When the CH3CH(CH3)OH adsorbate on Mo(110) precovered with acetylacetonate (acac) at an areal density of 2.3 nm⁻² (1.75 nm² cell, acac: acetylacetonate) is calculated with rev-vdW-DF2 (remark: the layer has a lower arrangement that the search missed), the shortest bond from adsorbate O to surface Mo is 2.38 Å, the C-C bond length within the adsorbate is 1.51 Å and the C-O bond length within the adsorbate is 1.49 Å.